a free-standing (110) film of 6 cation layers cut from tetragonal (P42/nmc) HfO2, indexed on a 3.6 × 3.6 × 5.2 Å cell, with 1 H2O taken up on each face per 26 Å² cell by PBEsol on r2SCAN+rVV10 geometries (remark: not checked against measurements; it may have no barrier to the lower form; only metastable) => E_form from bulk monoclinic P21/c and free molecular H2O at 0 K 329.5 meV per cation
a-SiO2 (4.1 OH/nm²), MoO2Cl2 adsorbed on a full inhibitor layer of hexamethyldisilazane (bound by SiMe3(NHSiMe3) + H* → SiC3H9* + SiC3H11N; 2.8 per nm²), less one molecule per cell,, supercell area of 1.45 nm² by transition-state theory on ωB97M-V//r2SCAN+rVV10 (remark: not checked against measurements; one patch of a glass that a learned potential made; the slab has a lower form; with estimated vibrations) => log10 of the first-order rate constant for molecular desorption in s⁻¹ at 250 °C 12.5
cubic scandium trialuminide (No. 221), W dopant on a Sc site, rich limits from the elemental reference phases or the onset of spontaneous vacancy formation, neglecting secondary compound phases by PBEsol on r2SCAN geometries (remark: not checked against measurements) => defect formation energy of dissolved W, Al-rich chemical potentials, bulk W reference 0.42 eV, defect formation energy of dissolved W, Sc-rich chemical potentials, bulk W reference 2.30 eV
single Au adatom on θ-TaN(0001), with a full layer of NH in the places of the next N by transition-state theory on RPBE with rev-vdW-DF2's prefactor (remark: the same calculation in r2SCAN+rVV10 missed its lab check on barriers; the program warned about an electronic state; an idealized termination; only a scale, as the barrier is under 3 kT) => per-path rate constant for hopping in the lowest-barrier direction at 25 °C 4.2e+11 s⁻¹, per-path rate constant for hopping in the lowest-barrier direction at 100 °C 4.4e+11 s⁻¹, per-path rate constant for hopping in the lowest-barrier direction at 250 °C 4.6e+11 s⁻¹, per-path rate constant for hopping in the lowest-barrier direction at 400 °C 4.7e+11 s⁻¹